First-principles data

YSc3O6 in R3, V_Sc^× (site 1 of 3), 40-atom cell, chemical potentials of the pure elements
functional: DFT-PBEsol
remark: doubtful: it includes the strain energy of another functional's geometry
defect formation energy: 13.41 eV

Al5PAs3Sb(11-20) surface in R3m, 4.0-Å-thick slab
functional: DFT-r2SCAN
EA: 3.62 eV